{"compound": "V at the Mo/SiO₂ coincidence phase boundary, (110) plane of Mo against the O-terminated (0001) plane of α-quartz SiO₂", "system": "Γ = 1/1.19 atoms/nm², 17:6 interface supercell, twisted by 4.7°, SiO₂ lattice strained -0.9% and -4.3%", "method": "r²SCAN", "remark": "not checked against measurements; an idealized interface, with no sites tried inside the SiO2; the partner has distorted; the conductor would break within itself first; the fracture surfaces are metastable; the bare oxygen-rich face may have a lower form", "E_seg^FS, solute from a bulk substitutional site in Mo to the Mo fracture surface (negative = binding) [eV]": -0.07}
{"compound": "As at the [1-10] Σ11 (332) symmetric tilt grain boundary in bcc Mo", "system": "solute coverage of one atom per 0.93 nm²", "method": "r²SCAN", "remark": "not checked against measurements", "FS segregation energy with the solute in its most stable site on either fracture surface, substitutional site in bulk Mo as zero (negative = bound) [eV]": -2.97}